First-principles data

orthorhombic Ga4In2P3Sb3 (space group Pmm2) by PBEsol => density of states within about 0.4 eV of the Fermi level 0.053 states/eV per atom
cubic PtVSi (110) (space group F-43m), 4.1-Å-thick slab by PBE => mean distance to the nearest neighbour 2.414 Å, distance between the film's outermost nuclei 2.039 Å, shortest distance between two atoms 2.396 Å
monoclinic Bi8Te3Se3 (space group C2/m) by LDA => formation energy -0.2 eV/atom
Cs2Mg2BrCl2I3 (space group Pm) by PBEsol => mean distance from Br to its 2 nearest neighbours 2.676 Å, mean distance from Cl to its 2 nearest neighbours 2.447 Å
monoclinic Al3YN4 (100) (space group C2/m), 19.8-Å-thick slab by SCAN => ionization potential 3.7 eV
tetragonal Pb3MgO4 (space group I4mm), sheet, 2-layer stack by rev-vdW-DF2 => cleavage energy 0.2 J/m2
orthorhombic FeMo2 (001) (space group Fmmm), 6.4-Å-thick slab by PET-OMat-S (machine-learned potential) => surface energy 3.0 J/m2
tetragonal Mg6N2PSb (space group P4/mmm), O-for-N substitution, dopant: O, 10% by PBEsol => lattice constant a 4.250 Å, lattice constant c 8.499 Å, mean distance from the doped site to its 6 nearest neighbours 2.164 Å, change in volume per atom 0.194 %